DFT results

- monoclinic zirconia, Sc-Ti pair (Sc<sub>Zr</sub>–Ti<sub>Zr</sub>), charge 0, spin 1/2, about C1 symmetry, nucleus: Zr with 7 O at 2.06 to 2.26 Å, 2.26 Å from the atom with the most spin: PBEsol on HSE06 geometries (remark: a lower, rearranged state exists; the isotropic part is numerically unsure by about 3 MHz; the isotropic part lacks core polarization) isotropic component of the ⁹¹Zr hyperfine tensor 7.27 MHz
- HZO [Pc], La-W pair (La<sub>Zr</sub>–W<sub>Hf</sub>), polar orthorhombic phase, Hf and Zr in alternate (001) planes, charge -2, spin 3/2, about C1 symmetry, nucleus: Zr with 7 O at 2.05 to 2.22 Å, 3.48 Å from the atom with the most spin: DD-PBE0 on HSE06 geometries (remark: hardly checked against measurements for such a metal; the isotropic part is numerically unsure by about 3 MHz; the isotropic part lacks core polarization) isotropic component of the ⁹¹Zr hyperfine tensor -4.96 MHz